Ge5Pb3C6 (space group Cm) was studied in DFT-PBEsol, where its volume equals 16.6 Å³ per atom.
orthorhombic Hg₂Mg₃S₂Te₃ (space group #44) was studied in DFT-PBEsol, where its mean electron mass equals 0.08 electron masses.
cubic Nb₃Sn (+0.8% [001] uniaxial strain) was studied in DFT-HSE06, where its calculated band gap equals 0.00 eV. When unstrained Nb3Sn (A15, Pm-3n) is measured, the band gap is 0 eV (a metal, no gap).
Within DFT (LDA), cubic Ba₂GaTaO₆ (space group #225) (remark: doubtful) is found to have a mean electron mass of 1.17 electron masses.
Within DFT-HSE06, Sc6Bi2SbS3 (space group C2/m) (-0.8% uniaxial strain along [010]) is found to have a density of states within about 0.4 eV of the Fermi level of 0.378 states/eV per atom, an energy relative to the unstrained cell of 0.470 meV/atom and a uniaxial stress, positive in tension of -0.889 GPa.
SrCaCdAsSb (space group Cmc21) was studied in DFT-HSE06, where its calculated band gap equals 1.17 eV.
Within r2SCAN-L, tetragonal TiNiSi₂ (space group #129) is found to have a volume of 13.4 Å³ per atom.
Within DFT-PBEsol, cubic RuPtGaGe (space group #216) is found to have a density of states within about 0.2 eV of the Fermi level of 1.002 states/eV per atom, a mean Fermi velocity of 3.003 10⁵ m/s, a Drude plasma energy (mean over directions) of 5.689 eV and a resistivity times mean free path, ρλ (mean over directions) of 8.326 10⁻¹⁶ Ω m².